Calculated properties

Z phase (TaCrN) by PBEsol → bulk modulus B 324 GPa